Calculated properties

MnCu5 [Cmmm]
functional: DFT (PBEsol)
crystallographic density Dx: 8.797 g/cm^3
nearest-neighbor distance averaged over all atoms: 2.537 angstrom
unit cell dimension a: 3.623 angstrom
b-axis length: 10.79 angstrom
c lattice constant: 3.598 angstrom
average Cu-site bond length (12 nearest neighbors): 2.549 angstrom

GeSc2Se2Te2 [R-3m]
functional: r2SCAN meta-GGA
crystallographic density Dx: 4.548 g/cm^3
nearest-neighbor distance averaged over all atoms: 2.674 angstrom
unit cell dimension a: 3.861 angstrom
c lattice constant: 48.84 angstrom
average Sc-site bond length (6 nearest neighbors): 3.220 angstrom

Mn2Ga2AlIn [Pmm2], ordered Pmm2 structure with 100% unlike-atom pairs
functional: DFT (PBEsol)
crystallographic density Dx: 6.515 g/cm^3
nearest-neighbor distance averaged over all atoms: 2.517 angstrom

NaGeBi [P63mc]
functional: r2SCAN meta-GGA
crystallographic density Dx: 5.703 g/cm^3
nearest-neighbor distance averaged over all atoms: 2.908 angstrom
unit cell dimension a: 4.165 angstrom
c lattice constant: 11.81 angstrom
average Na-site bond length (13 nearest neighbors): 3.705 angstrom

Sc2BiSb [P-6m2]
functional: r2SCAN meta-GGA
crystallographic density Dx: 6.557 g/cm^3
nearest-neighbor distance averaged over all atoms: 2.972 angstrom
unit cell dimension a: 4.214 angstrom
c lattice constant: 27.70 angstrom

CaLa2Nb2O9 [I4/mmm]
functional: HSE06 hybrid DFT
crystallographic density Dx: 5.587 g/cm^3
nearest-neighbor distance averaged over all atoms: 2.098 angstrom
unit cell dimension a: 3.919 angstrom
c lattice constant: 25.07 angstrom
average Ca-site bond length (12 nearest neighbors): 2.718 angstrom

Y2TiMoCSi2 [P1]
functional: r2SCAN meta-GGA
crystallographic density Dx: 5.161 g/cm^3
nearest-neighbor distance averaged over all atoms: 2.309 angstrom
unit cell dimension a: 7.161 angstrom
b-axis length: 8.022 angstrom
c lattice constant: 8.050 angstrom

MgCrMoO6 [Cm]
functional: DFT (PBEsol)
crystallographic density Dx: 3.733 g/cm^3
nearest-neighbor distance averaged over all atoms: 1.783 angstrom
unit cell dimension a: 9.861 angstrom
b-axis length: 3.719 angstrom
c lattice constant: 6.656 angstrom
β (conventional cell): 102.1 deg

MnPtAu2 [P4/mmm]
functional: DFT (PBEsol)
remark: not the ground state
crystallographic density Dx: 16.97 g/cm^3
nearest-neighbor distance averaged over all atoms: 2.807 angstrom
unit cell dimension a: 3.969 angstrom
c lattice constant: 3.999 angstrom
average Au-site bond length (12 nearest neighbors): 2.814 angstrom

NpB2Ge [R-3m]
functional: DFT (PBEsol)
crystallographic density Dx: 8.989 g/cm^3
nearest-neighbor distance averaged over all atoms: 2.027 angstrom
unit cell dimension a: 7.427 angstrom
c lattice constant: 11.53 angstrom
average Ge-site bond length (2 nearest neighbors): 2.009 angstrom

Mo3CoPt2Ni2 [Pmmm]
functional: DFT (PBEsol)
crystallographic density Dx: 13.37 g/cm^3
nearest-neighbor distance averaged over all atoms: 2.596 angstrom
unit cell dimension a: 3.748 angstrom
b-axis length: 3.885 angstrom
c lattice constant: 7.284 angstrom
average Mo-site bond length (12 nearest neighbors): 2.666 angstrom

CdClI [P2/m]
functional: r2SCAN+D3(BJ)
crystallographic density Dx: 4.983 g/cm^3
nearest-neighbor distance averaged over all atoms: 2.757 angstrom
unit cell dimension a: 6.558 angstrom
b-axis length: 4.104 angstrom
c lattice constant: 6.878 angstrom
β (conventional cell): 98.38 deg

YGeTaO6 [P-31c]
functional: r2SCAN meta-GGA
crystallographic density Dx: 6.641 g/cm^3
nearest-neighbor distance averaged over all atoms: 1.957 angstrom
unit cell dimension a: 5.105 angstrom
c lattice constant: 9.715 angstrom
average Ge-site bond length (6 nearest neighbors): 1.903 angstrom

CdPd5Zn2 [I4/mmm]
functional: r2SCAN meta-GGA
crystallographic density Dx: 10.65 g/cm^3
nearest-neighbor distance averaged over all atoms: 2.698 angstrom
unit cell dimension a: 6.270 angstrom
c lattice constant: 6.150 angstrom
average Pd-site bond length (14 nearest neighbors): 2.877 angstrom

Zn3HgSe2Te2 [Amm2]
functional: HSE06 hybrid DFT
crystallographic density Dx: 6.112 g/cm^3
nearest-neighbor distance averaged over all atoms: 2.563 angstrom
unit cell dimension a: 4.278 angstrom
b-axis length: 8.527 angstrom
c lattice constant: 12.06 angstrom
average Zn-site bond length (4 nearest neighbors): 2.586 angstrom

TiCo2 [I41/amd]
functional: DFT (PBEsol)
crystallographic density Dx: 8.011 g/cm^3
nearest-neighbor distance averaged over all atoms: 2.454 angstrom
unit cell dimension a: 3.517 angstrom
c lattice constant: 22.22 angstrom
average Ti-site bond length (12 nearest neighbors): 2.561 angstrom

Co8Pd3 [C2/m]
functional: DFT (PBEsol)
crystallographic density Dx: 10.24 g/cm^3
nearest-neighbor distance averaged over all atoms: 2.507 angstrom
unit cell dimension a: 8.033 angstrom
b-axis length: 3.601 angstrom
c lattice constant: 9.222 angstrom
β (conventional cell): 105.9 deg

Si2SO3 [C2], C2 order with 38% unlike pairs
functional: HSE06 hybrid DFT
crystallographic density Dx: 2.331 g/cm^3
nearest-neighbor distance averaged over all atoms: 1.692 angstrom
unit cell dimension a: 9.292 angstrom
b-axis length: 5.248 angstrom
c lattice constant: 8.846 angstrom
β (conventional cell): 115.8 deg

PdPt5B2 [Immm]
functional: r2SCAN meta-GGA
crystallographic density Dx: 16.96 g/cm^3
nearest-neighbor distance averaged over all atoms: 2.260 angstrom
unit cell dimension a: 3.431 angstrom
b-axis length: 5.486 angstrom
c lattice constant: 11.48 angstrom
average distance from the Pt site to its first coordination shell: 2.233 angstrom

BiAs5Se6Te3 [P3m1]
functional: HSE06+D3
crystallographic density Dx: 6.334 g/cm^3
nearest-neighbor distance averaged over all atoms: 2.716 angstrom
unit cell dimension a: 3.898 angstrom
c lattice constant: 28.70 angstrom
average As-site bond length (6 nearest neighbors): 2.785 angstrom

C4H12Br2CuN20 [P4nc]
functional: r2SCAN+D3(BJ)
crystallographic density Dx: 2.260 g/cm^3
nearest-neighbor distance averaged over all atoms: 1.235 angstrom
unit cell dimension a: 9.498 angstrom
c lattice constant: 9.180 angstrom
average distance from the Br site to its first coordination shell: 2.600 angstrom

Zr4CrMn3 [P4/mmm]
functional: DFT (PBEsol)
remark: doubtful
crystallographic density Dx: 7.607 g/cm^3
nearest-neighbor distance averaged over all atoms: 2.719 angstrom
unit cell dimension a: 3.161 angstrom
c lattice constant: 12.71 angstrom
average Zr-site bond length (8 nearest neighbors): 2.743 angstrom

BeZnGe2N4 [Aem2]
functional: HSE06 hybrid DFT
crystallographic density Dx: 5.570 g/cm^3
nearest-neighbor distance averaged over all atoms: 1.842 angstrom
unit cell dimension a: 6.196 angstrom
b-axis length: 6.174 angstrom
c lattice constant: 8.593 angstrom

HfFe4Zr [F-43m]
functional: r2SCAN meta-GGA
crystallographic density Dx: 9.286 g/cm^3
nearest-neighbor distance averaged over all atoms: 2.639 angstrom
unit cell dimension a: 7.065 angstrom
average Zr-site bond length (16 nearest neighbors): 2.962 angstrom